Calculated properties

Q: What does GGA-PBEsol give for the band of the bend of OH bonded to Ga and In (mixed with the Ga-O stretch of OH bonded to Ga and In; the lower in wavenumber of 2 such; one mode per cell) at the reacting site after the step O-MoO2Cl* + H2O → O-MoO2(OH)* + HCl (earlier: MoO2Cl2 binds at O-H and loses Cl as HCl) on amorphous InGaZnO4 with a surface OH density of 6.9 nm⁻² (computational cell 1.2 nm² in area) (remark: such values missed their lab check in r2SCAN+rVV10; one small patch, and a learned potential made the glass; the product may have lower forms)?
A: The harm. freq. is 612 1/cm.

Task: estimate the optB88-vdW//rev-vdW-DF2 result for the reaction Ni(iPr-amd)2* → Ni(iPr-amd)* + iPr-amd* on Ni/Si-terminated NiSi(111) precovered with 3.9 CH3 per nm² (1.54 nm² cell, iPr-amd: N,N'-diisopropylacetamidinate) (remark: the same calculation in rev-vdW-DF2 missed its lab check on clean surfaces' barriers; the surface itself rearranges; the layer rearranges into a higher form than its reference, and a lower one may exist; a lower path may have been missed; any barrier to entering the layer is left out).
Answer: apparent activation energy relative to the gas-phase reactant -1.17 eV